Calculated properties

Calculations on H4MnO2F2 [C2/m] with HSE12s yield a total magnetic moment per atom of 0.56 Bohr magnetons per atom.
With DFT-r2SCAN, we obtain for tetragonal Cu3Ti2 [P4/nmm] (+3.6% biaxial strain in the (001) plane, other dimensions held) a total magnetic moment per atom of 0.08 Bohr magnetons per atom.
With HSE06+D3(BJ), we obtain for V2Pt2Se7Te [P3m1] (spins alternating (10-10) planes) a total magnetic moment per atom of 0.00 Bohr magnetons per atom.
With DFT-r2SCAN, we obtain for rhombohedral V3ZrO6 [R-3] (on the lattice of ZrNb3O6) a total magnetic moment per atom of 0.60 Bohr magnetons per atom.
With DFT-HSE06, we obtain for orthorhombic MnCdOS [Pmmn] (spins up-down-up-down) a total magnetic moment per atom of 0.00 Bohr magnetons per atom.
Calculations on HfTiV2Pd12 [I4/mmm] with DFT-PBEsol yield a total magnetic moment per atom of 0.16 Bohr magnetons per atom.
With TASK, we obtain for orthorhombic CoAgCl3 [Cmc21] a total magnetic moment per atom of 0.60 Bohr magnetons per atom.
With TASK, we obtain for Y2CoNi4Si3 [P-4m2] (at 6 GPa) a total magnetic moment per atom of 0.26 Bohr magnetons per atom.